Within ωB97M-V//PBE0-D3(BJ), the gas-phase reaction [ZnH(SH)]2 → 2 ZnH(SH) (remark: not checked against measurements) is found to have a dissociation enthalpy ΔH at 298 K of 83.5 kJ/mol, a Gibbs free energy of reaction at 298 K and 1 bar of 35 kJ/mol, a Gibbs free energy of reaction at 500 K and 1 bar of 2 kJ/mol and a Gibbs free energy of reaction at 700 K and 1 bar of -30 kJ/mol.